gaseous RhCl(PF3)2⁺, doublet, cation of: chlorobis(trifluorophosphine)rhodium by ωB97X-D3(BJ) -> net atomic charge of rhodium in the Hirshfeld scheme 0.47 e, net atomic charge of chlorine in the Hirshfeld scheme -0.15 e, least positive Hirshfeld charge on one trifluorophosphine ligand 0.29 e, most positive Hirshfeld charge on one trifluorophosphine ligand 0.39 e, net Hirshfeld spin population at the Rh site 0.97, net Hirshfeld spin population at the Cl site 0.00
rock-salt MgO, Pb_Mg by HSE (remark: a charge may not be stable) -> emission FWHM at 300 K for electron capture in charge state +1 0.79 eV
gas-phase reaction e + P(NH2)3 → NH2⁺ + P(NH2)2 + 2e by ωB97M-V//ωB97X-D3(BJ) (remark: not checked against measurements) -> E_th (thermochemical, 0 K) 14.65 eV
the gas-phase reaction Fe(C4H6)(CO)3 → Fe(CO)3 + butadiene, C4H6: butadiene by ωB97M-V//PBE0-D3(BJ) (remark: not checked against measurements; unsure, as CCSD(T) disagrees) -> bond strength as the dissociation enthalpy at T = 298 K 230.8 kJ/mol, ΔG (298 K, 1 bar) 164 kJ/mol, ΔG (500 K, 1 bar) 119 kJ/mol, ΔG (700 K, 1 bar) 74 kJ/mol
CH3CH2C(O)CHCHCHC(ads) → CH3CH2C(O)CHCCHC(ads) + H(ads) on the Ru(0001) surface by r²SCAN+rVV10//rev-vdW-DF2 (remark: not checked against measurements) -> reaction energy for separately adsorbed reactants and products -0.30 eV
gas-phase dissociative ionization e⁻ + MoCpH(CO) → MoCpH⁺ + CO + 2 e⁻ by ωB97M-V//ωB97X-D3(BJ) (remark: not checked against measurements) -> E_th (thermochemical, 0 K) 8.01 eV
Si2H6/α-quartz SiO2(0001), geminal silanol density 9.7 nm⁻², intact molecule, surface coverage 0.70 nm^-2 by rev-vdW-DF2//r²SCAN+rVV10 (remark: the same calculation in r2SCAN+rVV10 missed its lab check) -> adsorption energy, negative when adsorption is favourable -0.27 eV
the reaction NiCp2* → Ni(cyclo[CCHCHCHCH])(Cp)* + H* on Ni/Si-terminated NiSi(111) precovered with 1.9 (Cp) per nm², 1.54 nm² cell by harmonic transition-state theory on rev-vdW-DF2 (remark: this method missed its lab check on clean surfaces' barriers; may be too fast, as any rise to the separated fragments isn't counted) -> log10(k_f/s⁻¹) at 200 °C 4.2, log10(k_f/s⁻¹) at 300 °C 5.9, log10(k_f/s⁻¹) at 400 °C 7.1
amorphous InGaZnO4, O atom (neighbours Zn at 1.94 Å (which has 4 O), Zn at 2.04 Å (4 O), In at 2.16 Å (5 O), In at 2.17 Å (6 O); 3.98 Å from the defect) at an O vacancy (charge 0; the missing O was bonded to 1 In, 1 Ga and 1 Zn; nearest metals Zn at 1.6 Å, Ga at 1.9 Å, In at 1.9 Å, Ga at 2.6 Å and Ga at 3.0 Å), 1 eV broadening, energy scale calibrated to ZnO's measured peak by LAK with a full core hole on r²SCAN geometries (remark: not checked against measurements; a learned potential made the glass) -> O K-edge absorption intensity at the top of peak 1 of 3 (as a cross section) 0.98 Mb, X-ray absorption cross-section σ at the 2nd of 3 O K-edge peaks 0.78 Mb, maximum cross-section of the 3rd of 3 peaks in the O K-edge absorption spectrum 0.55 Mb
gaseous CF2=CFCH=CH2, name: 1,1,2-trifluoro-1,3-butadiene by ωB97X-D3(BJ) -> length of the C–H bond 1.083 Å, r_min(C–C bond) 1.329 Å, maximum C-C bond length 1.455 Å, shortest carbon–fluorine bond length 1.321 Å, longest C–F bond length 1.346 Å
a-Al2O3 with an OH site density of 7.2 sites/nm², butylsilane adsorbed, 1.11 nm² surface unit cell, gas-phase pressure of 10 Pa by transition-state theory on optB88-vdW//r²SCAN+rVV10 (remark: not checked against measurements; includes a surface proton's move; one patch of a glass that a learned potential made; the slab has a lower form) -> log10(equilibrium coverage) of the molecularly adsorbed species at 250 °C, as a fraction of sites and with reactions neglected -5.5
zinc-blende AsGa, Ge_Ga, q = +1, n_def = 1 × 10²⁰ cm⁻³, no scattering by free carriers by PBEsol (partly with r²SCAN force constants) + T-matrix and Boltzmann transport (remark: the same calculation in r2SCAN missed its lab check on dopants that give free carriers; the defect's scattering is probably a little low) -> phonon thermal conductivity k_ph at 300 K for a Casimir length of 20 nm 5.88 W/mK, phonon thermal conductivity k_ph at 300 K for a Casimir length of 100 nm 12.8 W/mK, phonon thermal conductivity k_ph at 300 K for a Casimir length of 1000 nm 24.4 W/mK
fluorite CaF2, Zn_i by DD-RSH-CAM -> minimum Zn–F interatomic distance in charge state +2 2.12 Å, minimum Zn–F interatomic distance in charge state 0 2.50 Å, minimum Zn–F interatomic distance in charge state -2 2.56 Å
ZrO2:La,Al (P21/c monoclinic), La on 3.12% and Al on 3.12% of cation sites, compensating vacancies on 1.56% of O sites, fully relaxed Zr30LaAlO63 supercell, one special quasi-random structure by GGA-PBEsol (remark: not checked against measurements) -> total energy relative to the ferroelectric orthorhombic phase (Pca21) -36.5 meV per formula unit
NbGa3 in I4/mmm, r2SCAN structure by LAK -> Fermi velocity averaged over the Fermi surface 4.90 ×10⁵ m/s
reaction Al(acac)(CH3)* → Al(CH3)* + acac* on Rh(211), acac: acetylacetonate by r²SCAN+rVV10//rev-vdW-DF2 (remark: the same calculation in rev-vdW-DF2 missed its lab check; DFT didn't follow the whole path; the slab's lower magnetic state isn't used) -> activation energy from the adsorbed reactant 1.36 eV
3C-GaP, Va_Ga-H_i pair, most stable geometry for each charge state by HSE (remark: not checked against measurements) -> ΔE_f (q = -1, E_F = E_VBM) at a hydrostatic volume change ΔV/V_0 = -1.5% -45 meV, ΔE_f (q = -1, E_F = E_VBM) at a hydrostatic volume change ΔV/V_0 = +1.5% 27 meV, ΔE_f at +2% biaxial strain in the (001) plane, lowest-energy defect orientation, q = -1, E_F = E_VBM -165 meV, change in defect formation energy at -1% strain under uniaxial stress along [110] for charge state -1, most favorable orientation, Fermi level at the VBM -105 meV, change in defect formation energy at +1% strain under uniaxial stress along [110] for charge state -1, most favorable orientation, Fermi level at the VBM -52 meV
the gas-phase dissociative electron attachment e⁻ + MoF2(NH2) → MoF(NH2)⁻ + F by PBE0-D3(BJ)//ωB97X-D3(BJ) (remark: not checked against measurements; a ground state's spin is unsure) -> E_th (thermochemical, 0 K) 4.85 eV
P in place of one Nb atom 0.7 Å below the Si-terminated NbSi2(10-12) surface, P relaxes off the site by r²SCAN+rVV10 on rescaled rev-vdW-DF2 geometries (remark: the same calculation in rev-vdW-DF2 missed its lab check on pure metals; reference state: metastable, as a structure with a displaced host atom lies lower) -> E_seg (vs. equivalent site 4.1 Å deep, negative when this site is preferred) -2.37 eV
(0001) face of 4H-SiC with each surface silicon capped by a single hydrogen atom, band of the Si-H stretch of SiH bonded to three C (4 modes per cell) at the reacting site after the step Si-H* + MoO2Cl2 → Si-MoO2Cl* + HCl, slab model with a cell area of 1.0 nm² by r²SCAN+rVV10 (remark: not checked against measurements; the product may have lower forms) -> I_IR per cell (E ⊥ surface) 25 km/mol
removal of one neutral oxygen atom from a free, rearranged CoOBr⁺ ion to leave CoBr⁺ by ωB97M-V//ωB97X-D3(BJ) (remark: not checked against measurements; unsure, as CCSD(T) disagrees) -> energy of dissociation at 0 K 2.48 eV
gas-phase dissociative ionization e⁻ + NiCpH → NiH⁺ + Cp + 2 e⁻ by B2GP-PLYP-D3(BJ)//ωB97X-D3(BJ) (remark: not checked against measurements) -> E_th (thermochemical, 0 K) 11.27 eV
bare C54-phase TiSi2(001), tricarbonyl(trimethylenemethane)ruthenium adsorbed on a full inhibitor layer of 3-hexyne (bound by hexyne → C6H9* + H*; 2.6 per nm²), less one molecule per cell,, 1.57 nm² periodic slab model by rev-vdW-DF2//r²SCAN+rVV10 (remark: not checked against measurements; the slab has a lower form) -> molecular adsorption energy (negative if bound) -0.91 eV
two-atom system of uncharged Ga and W in free space, lowest-lying state found, classical elastic scattering, repulsive part of the interaction, vs. relative kinetic energy by scalar-relativistic MP2 (remark: not checked against measurements; less sure, as one determinant describes the pair poorly) -> σ_MT(E = 100 eV) 4.46 Å²
hydroxylated monoclinic HfO2(-111), with 2.3 terminal OH and 2.3 bridging OH per nm², C atom (bonded to 2 H, C and Al; C-C 1.54 Å, C-Al 2.01 Å) of intact adsorbed AlEt3, coverage 0.76 per nm² by r²SCAN on r²SCAN+rVV10 geometries (remark: a bond of the surface opens) -> ground-state partial charge on C from Bader analysis -0.55 e, Q_Bader of C (final state, incl. core-hole charge) -1.30 e, Bader electrons gained by the adsorbate upon core-hole creation (overestimates the charge transfer) 0.14
Y-doped monoclinic Hf0.5Zr0.5O2 (P21/c) with 6.25% of cation sites doped, charge-compensating O vacancies on 1.56% of O sites and uncompensated O vacancies on a further 1.56%, fully relaxed Hf15Zr15Y2O62 supercell, one special quasi-random structure by r²SCAN+rVV10 -> average effective coordination number of Y 6.8, average length of bonds to Y 2.268 Å, average effective coordination number of Hf 6.5, average length of bonds to Hf 2.121 Å, average effective coordination number of Zr 6.6, average length of bonds to Zr 2.139 Å
glassy Ga2O3, Ga atom (neighbours O at 1.81, 1.85, 1.89 and 1.90 Å; nearest metal Ga at 2.91 Å; 4.27 Å from the defect) at an O vacancy (charge +1; the missing O was bonded to 3 Ga; nearest metals Ga at 1.8 Å, Ga at 1.9 Å, Ga at 2.6 Å, Ga at 3.1 Å and Ga at 3.5 Å) by HSE06 on r²SCAN geometries (remark: not checked against measurements; a learned potential made the glass; this method's Ga and In couplings were 30 to 70% too small in two measured radicals; the isotropic part lacks core polarization; this form is never the stable one in HSE06) -> A_iso(⁶⁹Ga) 103 MHz, gallium-69 principal hyperfine value of least magnitude 98.0 MHz, ⁶⁹Ga hyperfine coupling A_yy (intermediate-magnitude principal value) 99.0 MHz, largest-magnitude principal component of the gallium-69 hyperfine interaction 112 MHz
cyclo-C(CCH)CHCH(O)CHCHCH adsorption structure on Mo(111) by RPBE//rev-vdW-DF2 (remark: the same calculation in rev-vdW-DF2 missed its lab check) -> formation energy relative to CH4(g), H2O(g) and H2(g) 9.76 eV
dissociation of H2SO3 into H⁺ and HSO3⁻ in aqueous solution, ligand, in any protonation state: sulfite by ωB97M-V/SMD//B3LYP-D4 with 12 explicit outer waters (remark: the method's mean absolute error on like measurements is 1.1 log units) -> pK_a at 25 °C -0.4, standard reaction Gibbs energy at 25 °C -2.2 kJ/mol
Si–C bond cleavage by HF in the low-k organosilicate cluster model Si(CH3)2(OH)-CH3 in aqueous solution, 1 M etchant, 3 more waters treated explicitly, direct channel with no intermediate adduct, distinct from the lowest-lying path found by DLPNO-CCSD(T)/CBS//B3LYP-D4 plus ωB97M-V/SMD solvation (remark: this method missed its lab check) -> largest free energy barrier at 25 °C measured from the reactants or any preceding minimum 190.0 kJ/mol
polar orthorhombic (Pca21) HfO2 with Zn on 9.38% of the cation sites and compensating vacancies on 4.69% of the O sites, stress-free, one quasi-random Hf29Zn3O61 cell by DFT-LDA -> direction-averaged clamped-strain static permittivity 22.5, clamped static relative permittivity along a (long axis) 19.6, κ along b (static, fixed strain) 23.6, ε_cc(0) at fixed strain, c being the polar axis 24.3
an isolated pair of neutral Sc and Au atoms, lowest electronic state found, relative to the separate atoms by scalar-relativistic PBE0 (remark: not checked against measurements) -> V(r = 0.7 Å) 706.5 eV, V(r = 0.8 Å) 413.1 eV, V(r = 0.9 Å) 249.5 eV, V(r = 1 Å) 154.9 eV, V(r = 1.1 Å) 97.65 eV, V(r = 1.2 Å) 62.03 eV